1. NiCo in P2/m: PBEsol+DMFT maximum dynamically screened moment of a d shell in the paramagnetic state 1.020 μB, max. d-shell μ_inst 1.688 μB, quasiparticle mass enhancement factor m*/mb 2.490
2. CoNi2Cu in I4/mmm, (100) surface, 3.5 Å film: PBEsol+DMFT maximum dynamically screened moment of a d shell in the paramagnetic state 1.552 μB, max. d-shell μ_inst 1.815 μB, quasiparticle mass enhancement factor m*/mb 6.190
3. W6V2CN7 in P3m1, S_N center (site 3 of 7), doped with 14.3% sulfur: PBEsol+DMFT maximum dynamically screened moment of a d shell in the paramagnetic state 0.216 μB, max. d-shell μ_inst 1.734 μB
4. Sn4CuAu2Co in P2/m, Pt_Cu center, 1 out of 4: PBEsol+DMFT maximum dynamically screened moment of a d shell in the paramagnetic state 0.228 μB, max. d-shell μ_inst 1.370 μB
5. AuPd2Fe in P4/mmm, (110) facet, 3.9 Å thin film: PBEsol+DMFT maximum dynamically screened moment of a d shell in the paramagnetic state 3.005 μB, max. d-shell μ_inst 3.098 μB
6. FeSc6Se2 in P-62m, (10-10) facet, 6.3 Å thin film: PBEsol+DMFT maximum dynamically screened moment of a d shell in the paramagnetic state 0.164 μB, max. d-shell μ_inst 1.764 μB, quasiparticle mass enhancement factor m*/mb 1.033
7. InZnRhIr in P-43m: PBEsol+DMFT maximum dynamically screened moment of a d shell in the paramagnetic state 0.064 μB, max. d-shell μ_inst 1.118 μB, quasiparticle mass enhancement factor m*/mb 1.074
8. HfNiGe in P63mc: PBEsol+DMFT maximum dynamically screened moment of a d shell in the paramagnetic state 0.017 μB, max. d-shell μ_inst 1.012 μB, quasiparticle mass enhancement factor m*/mb 1.116